{"formula": "W_5/ML-MoTe2 (ML = monolayer)", "case": "most stable cluster geometry obtained, surface reaction not included", "xc": "r2SCAN+rVV10", "remark": "this method missed its lab check; an atom lies within the surface; includes the cost of raising sunken adatoms to the surface; rests on an intact structure that is metastable against reacting with the surface", "−E_form per atom of the adsorbed cluster, relative to isolated adatoms (positive = stable) [eV]": -0.32, "binding energy of one atom to the rest of the adsorbed cluster, relative to an isolated adatom (positive if bound) [eV]": 0.96}
{"formula": "the gas-phase reaction SiH3(NEt2) → SiH3(NHEt) + C2H4", "xc": "transition-state theory on r2SCAN-D4//PBE0-D3(BJ)", "remark": "not checked against measurements", "base-10 logarithm of the high-pressure limiting rate constant (in s⁻¹) at 200 °C": -17.4, "base-10 logarithm of the high-pressure limiting rate constant (in s⁻¹) at 300 °C": -12.0, "base-10 logarithm of the high-pressure limiting rate constant (in s⁻¹) at 400 °C": -8.2}
{"formula": "corundum (alumina)", "case": "Al self-interstitial, charge 0, spin 1/2, about C3 symmetry, nucleus: Al with 3 O at 1.81 Å, part of the defect and with the most spin", "xc": "DD-PBE0 on HSE06 geometries", "remark": "the state is in doubt; the isotropic part lacks core polarization", "isotropic component of the aluminum-27 hyperfine interaction [MHz]": 710, "b(²⁷Al) = (A∥ − A_iso)/2 [MHz]": 37.4}
{"formula": "N dangling bond (backed by three Ga) near the interface of Al2O3 on GaN(0001)", "case": "1.0 Å into the GaN from interface 2, the N face, (000-1), of GaN against Al2O3, total charge 0, reaction: N• + H2 → N-H + H", "xc": "HISS + transition-state theory with a kT/h prefactor", "remark": "one path at one site in one model; not checked against measurements", "log10(k_reverse [s⁻¹]) at 125 °C, incl. ZPE": 6.5, "log10(k_reverse [s⁻¹]) at 400 °C, incl. ZPE": 9.3}
{"formula": "the gas-phase dissociative ionization e⁻ + BaCl → Ba⁺ + Cl + 2 e⁻", "xc": "B2GP-PLYP-D3(BJ)//ωB97X-D3(BJ)", "remark": "not checked against measurements", "thermochemical threshold at 0 K [eV]": 9.81}
{"formula": "otherwise adsorbate-free Si(001)-(2×1)", "case": "reaction Cl* + H* → HCl(g) (recombinative desorption) at neighbouring atoms of two dimers in one row (Si-Cl and C-H), lateral cell area of 2.36 nm²", "xc": "transition-state theory on RPBE//r2SCAN+rVV10", "remark": "r2SCAN+rVV10 missed its lab check on barriers; a higher saddle may lie on the way; a state with two lone dangling bonds may have a lower, spin-polarized form; other bonds change too; the products lie above the transition state; the surface rearranged as it relaxed", "log10 k (k in s⁻¹) at 400 °C": -2.7, "log10 k (k in s⁻¹) at 600 °C": 1.2, "log10 k (k in s⁻¹) at 800 °C": 3.6, "log10 k (k in s⁻¹) at 1000 °C": 5.3}
{"formula": "NaCl-type lanthanum antimonide", "case": "cell and coordinates from the r²SCAN meta-GGA", "xc": "HSE06 + Boltzmann transport with a constant mean free path", "remark": "the same calculation in r2SCAN missed its lab check; without dispersion, so weakly bound layers or chains may lie too far apart; its Fermi surface is small, so slight doping could change this greatly", "low-field ordinary Hall constant at 295 K (positive if hole-like) [×10⁻¹⁰ m³/C]": -48.1}
{"formula": "an isolated pair of neutral Y atoms", "case": "lowest electronic state found, head-on collision, by centre-of-mass energy", "xc": "scalar-relativistic MP2", "remark": "not checked against measurements", "apsis of the collision at 1000 eV [angstrom]": 0.644}
{"formula": "free pair of neutral hydrogen and barium atoms", "case": "spin treatment: unrestricted, state: lowest found", "xc": "scalar-relativistic ωB97M-V", "remark": "unlike r2SCAN's", "2M_S at R = 0.05 Å": 1, "2M_S at R = 0.07 Å": 1}
{"formula": "gas-phase dissociative electron attachment e⁻ + GaEtCl → GaCl⁻ + C2H5", "xc": "ωB97M-V//ωB97X-D3(BJ)", "remark": "not checked against measurements", "thermochemical threshold at 0 K [eV]": 0.47}
{"formula": "AlSb", "sg": "F-43m", "case": "N on Sb's site", "xc": "HSE06", "remark": "a charge may not be stable", "lowest stable charge state [e]": -2}
{"formula": "wz-AlN:Zn,Zr with 8.33% Zn and 8.33% Zr as percentages of all cation sites", "case": "(0001) film, 0% epitaxial strain, one Al40Zn4Zr4N48 SQS supercell", "xc": "r2SCAN+rVV10", "ECN(Al)": 4.0, "average first-shell bond length of Al [angstrom]": 1.895, "ECN(Zn)": 3.9, "average first-shell bond length of Zn [angstrom]": 2.036, "ECN(Zr)": 4.0, "average first-shell bond length of Zr [angstrom]": 2.056}